Simulation summary

Q: What does LDA (VWN) give for Ir?
A: The DOS near E_F (about ±0.4 eV) is 0.939 states/eV per atom.

Q: What does r2SCAN meta-GGA give for cubic Nb3Sn?
A: The DOS near E_F (about ±0.4 eV) is 1.027 states/eV per atom.

Task: estimate the AM05 result for fcc Li.
Answer: DOS near E_F (about ±0.4 eV) 0.493 states/eV per atom

Q: What does optB88-vdW give for rock-salt TiC in Fm-3m?
A: The DOS near E_F (about ±0.4 eV) is 0.165 states/eV per atom, the Drude plasma energy ħω_p averaged over directions is 3.496 eV and the ρ_0λ averaged over transport directions is 24.34 10⁻¹⁶ Ω m².

Task: estimate the DFT (PBEsol) result for NiPt3Al4 in Im-3m.
Answer: DOS near E_F (about ±0.4 eV) 0.373 states/eV per atom, polycrystalline shear modulus in the Voigt-Reuss-Hill approximation 43.91 GPa, isotropic Young's modulus in the Voigt–Reuss–Hill (VRH) scheme 122.5 GPa, highest zone-center phonon frequency of the computed cell 321.7 1/cm, enthalpy of mixing ΔH_mix from the Pm-3m end members NiAl and PtAl 10.00 meV atom⁻¹ and ν (Hill average) 0.395

Task: estimate the DFT-LDA result for YCu in No. 166.
Answer: DOS near E_F (about ±0.4 eV) 0.709 states/eV per atom

Task: estimate the DFT (PBEsol) result for ZrNb3C4 in No. 221 (remark: doubtful).
Answer: DOS near E_F (about ±0.4 eV) 0.340 states/eV per atom and enthalpy of mixing ΔH_mix from the Fm-3m end members ZrC and NbC 16.39 meV atom⁻¹

Task: estimate the DFT-LDA result for hexagonal TiB2.
Answer: DOS near E_F (about ±0.4 eV) 0.128 states/eV per atom